WNb₂Te₆ (C2/m) by r2SCAN+rVV10 → elastic modulus c46 10.6 GPa
Co₄MgScB₄ (P4/mmm) by DFT-r2SCAN → Sc 3d PDOS at EF (states/eV/Sc atom) 0.66, Co 3d PDOS at EF (states/eV/Co atom) 0.62, B 2p PDOS at EF (states/eV/B atom) 0.21
Gd2GeB2O8 (Pbcn), 155Gd Mössbauer spectrum by DFT-r2SCAN → Gd Mössbauer isomer shift with respect to a source in SmPd₃ 0.56 mm/s, electric quadrupole interaction parameter eQV_zz for gadolinium 9.34 mm/s, zz component of the Gd electric-field-gradient tensor in its principal axis system 21.2 ×10²¹ V/m², quadrupole asymmetry parameter for gadolinium 0.48
monoclinic Ta₆S by DFT-r2SCAN → absorptive part of the interband relative permittivity at 3 eV 18, absorptive part of the interband relative permittivity at 5 eV 12
Cs2Hg5 (C2/m) by DFT-r2SCAN → formation enthalpy -0.27 eV/atom
Li2TeS3 (P21/c) by DFT-r2SCAN → volume per atom 20.6 A^3/atom
TcCuTlBr₆ (P312) by r2SCAN+rVV10 → volume per atom 30.3 A^3/atom
Ca3CuZn (C2/m) by DFT-r2SCAN → width of the hyperbolic frequency range 0.00 eV, absorptive part ε2 of the interband dielectric function averaged from 800 to 2500 nm 32
InTiZr₂N (P4/mmm) by DFT-r2SCAN → incompressibility 150 GPa
Ag15AuIn4 (P4/mmm) by DFT-r2SCAN → Ag 4d PDOS at EF (states/eV/Ag atom) 0.048, Au 5d PDOS at EF (states/eV/Au atom) 0.070, In 5s PDOS at EF (states/eV/In atom) 0.11, In 5p PDOS at EF (states/eV/In atom) 0.56
ReWNb₃ (Cmcm) by DFT-r2SCAN → average QTAIM charge of Nb 0.66 e, average QTAIM charge of W -0.64 e, average QTAIM charge of Re -1.33 e
AgSr (Pnma) by DFT-r2SCAN → intraband plasma frequency 3.10 eV, RMS Fermi velocity 4.65 ×10⁵ m/s, figure of merit ρ0λ 25.7 ×10⁻¹⁶ Ω m², lowest Drude plasma frequency 2.64 eV, largest principal value of ωp 3.68 eV, figure of merit ρλ along the optimal transport axis 19.4 ×10⁻¹⁶ Ω m²
ZnNi₁₅Si₄ (P4/mmm) by DFT-r2SCAN → mean atoms-in-molecules (AIM) basin volume for Ni 10.5 Å3, mean atoms-in-molecules (AIM) basin volume for Zn 10.3 Å3, mean atoms-in-molecules (AIM) basin volume for Si 10.7 Å3
PdAgAu2 (P4/mmm) by DFT-r2SCAN → D(EF) 0.28 per eV per atom
Mg14ZrCu (Amm2) by DFT-r2SCAN → average QTAIM charge of Mg 0.59 e, average QTAIM charge of Zr -3.72 e, average QTAIM charge of Cu -3.61 e
MoTa₇ (Cmmm) by DFT-r2SCAN → elastic modulus c44 64.2 GPa, elastic modulus c55 62.0 GPa, elastic modulus c66 68.9 GPa